When one Bi atom on free-standing monolayer 1H-MoSe2 with one Mo vacancy is calculated with RPBE on r2SCAN+rVV10 geometries (remark: the same calculation in r2SCAN+rVV10 missed its lab check), the binding energy (at its deepest site, against the free atom, positive if bound) is 2.50 eV, the energy relative to the free atom (at the transition state for passing through) is -0.36 eV, the energy relative to an adatom on the pristine sheet (at its deepest site) is -2.54 eV and the energy relative to an adatom on the pristine sheet (at the transition state for passing through) is -0.40 eV.
When the gas-phase ligand exchange Ru(C2H5)Cp(CO)2 + Al(CH3)2Cl → RuCpCl(CO)2 + Al(C2H5)(CH3)2 is calculated with ωB97X-D3(BJ), the activation entropy at 298 K and 1 bar (from separated reactants, singlet path) is -195.8 J/(mol K) and the zero-point contribution to the activation enthalpy (from separated reactants, singlet path) is -0.8 kJ/mol.
When the bond scission of adsorbed CHOH that gives CH* and OH* on the Al-terminated (110) surface of Al₃Ti is calculated with harmonic transition-state theory on rev-vdW-DF2 (remark: this method missed its lab check on barriers), the log10 of the forward rate constant in s⁻¹ (200 °C) is 13.0, the log10 of the forward rate constant in s⁻¹ (300 °C) is 13.0, the log10 of the forward rate constant in s⁻¹ (400 °C) is 13.0 and the log10 of the backward rate constant in s⁻¹ (300 °C, per site at unit coverages) is -4.0.
We ran HSE06 on r2SCAN geometries on an O atom (neighbours Ga at 1.82 Å (which has 4 O), Ga at 1.85 Å (4 O), Ga at 2.01 Å (4 O); 2.6 Å from the defect) at interstitial H (charge -1; as H on metal; nearest metals Ga at 1.6 Å, In at 2.7 Å, Ga at 2.7 Å, Ga at 2.9 Å and Zn at 2.9 Å) in InGaZnO₄ in a low-density amorphous state at 5.24 g/cm³ (remark: such values missed their lab check; a learned potential made the glass; usually not the lowest form at this charge) and found that its quadrupole coupling C_Q of ¹⁷O is 5.26 MHz and its field-gradient asymmetry η is 0.73.
We ran DFT (LDA) on the perovskite polymorph of CaTiO₃ ((111)-oriented single-domain P21/c film, misfit strain u_m = -2%, pseudocubic axes ordered a ≤ b ≤ c, 0 K, fixed-strain boundary conditions) (remark: the same calculation in r2SCAN+rVV10 missed its lab check; r2SCAN+rVV10 overestimates undoped CaTiO3's permittivity) and found that its mean static permittivity is 118, its static permittivity normal to the film is 129, its static permittivity along a is 83.4, its static permittivity along b is 135 and its static permittivity along c is 135.
When the reaction Mo(MeCp)(CO)2(NO) → Mo(MeCp)(CO)2* + NO* (Mo(MeCp)(CO)2(NO) = dicarbonyl(methylcyclopentadienyl)(nitrosyl)molybdenum) on bare ruthenium(0001) (surface cell area 1.01 nm²) is calculated with r2SCAN+rVV10 (remark: not checked against measurements), the reaction energy (from the separated reactants to the adsorbed products) is -4.62 eV.
We ran rev-vdW-DF2 on HMe-amd adsorbed on Si-terminated CoSi2(111) (HMe-amd: N,N'-dimethylacetamidine) and found that its zero-point energy change on adsorption is 0.06 eV, its net Bader charge on the adsorbate is -0.09 e, its work function change on adsorption (one adsorbate per 1.12 nm²) is -1.77 eV and its highest harmonic wavenumber of the adsorbate is 3075 cm-1.
We ran transition-state theory on optB88-vdW//r2SCAN+rVV10 on MoCl5 adsorbed on a full inhibitor layer of 3-hexyne (bound by hexyne + H* → C6H11*; 2.5 per nm²) on a-HfO₂ (6.7 OH/nm²) (1.19 nm² supercell, gas pressure 10 Pa) (remark: not checked against measurements; one patch of a glass that a learned potential made; the adsorbed precursor is ionized, so this holds only at about one per cell; with estimated vibrations) and found that its log10 of the equilibrium fractional coverage by the intact molecule, ignoring reactions (400 °C) is -6.0.
We ran HSE06 (relaxed in HSE06) + transition-state theory with r2SCAN prefactors on oxygen vacancy in 5:1:6 amorphous In-Ga-Zn oxide (In:Ga:Zn cation ratio) (162-atom cell, configuration 5) (remark: a learned potential made the glass; not checked against measurements) and found that its log10 of the defect's diffusivity in cm²/s (charge +2, at 100 °C) is -15.5, its log10 of the defect's diffusivity in cm²/s (charge +2, at 200 °C) is -12.4, its log10 of the defect's diffusivity in cm²/s (charge +2, at 300 °C) is -10.5 and its log10 of the defect's diffusivity in cm²/s (charge +2, at 400 °C) is -9.1.
When an O vacancy in amorphous In-Ga oxide (In:Ga = 1:5) (180-atom sample no. 1) is calculated with HISS + transition-state theory with r2SCAN prefactors (remark: a learned potential made the glass; not checked against measurements), the activation energy of the defect's diffusivity (charge +2, 100 to 400 °C) is 1.76 eV and the log10 of the diffusivity's Arrhenius prefactor in cm²/s (charge +2, 100 to 400 °C) is -1.3.
When ring opening of adsorbed cyclo[C(CH₂CH₃)(O)CCCHCH] to CH₃CH₂C(C)(O)CHCHC* on Rh(211) is calculated with rev-vdW-DF2, the C-C distance in the transition state (breaking bond) is 1.83 Å, the magnitude of the transition state's imaginary frequency (rigid slab) is 128 cm-1, the net Bader charge on the adsorbate in the transition state is -1.04 e and the zero-point correction to the forward barrier is -0.08 eV.
When an O atom (neighbours Zn at 1.97 Å (which has 4 O), In at 2.13 Å (6 O), Zn at 2.13 Å (4 O), In at 2.15 Å (5 O); 2.89 Å from the defect) at an O vacancy (charge +2; the missing O was bonded to 2 Ga and 1 Zn; nearest metals Zn at 2.1 Å, Ga at 2.3 Å, Ga at 2.8 Å, Zn at 3.1 Å and In at 3.1 Å) in a-InGaZnO (In:Ga:Zn = 2:1:2) is calculated with LAK on r2SCAN geometries (remark: such values missed their lab check; a learned potential made the glass), the quadrupole coupling C_Q of ¹⁷O is 2.76 MHz and the field-gradient asymmetry η is 0.50.